Calculated properties

r²SCAN+U run on CrTiAsO6 in P-31c finished: θ_CW = -23 K